DFT results

Compound	Case	Functional	Remark	Binding energy (positive if bound) relative to interstitial H 5.6 Å into the amorphous HfO2 (Fermi level at mid-gap of monolayer WS2) [eV]	Binding energy (positive if bound) relative to interstitial H 5.6 Å into the amorphous HfO2 (Fermi level at the CBM of monolayer WS2) [eV]
O dangling bond (backed by three Hf) with added H near the interface of amorphous HfO2 on monolayer WS2	1.5 Å into the amorphous HfO2 from interface 2	HSE06+D3(BJ)	one site in one model; a lower structure may be missing; not checked against measurements	0.45	0.45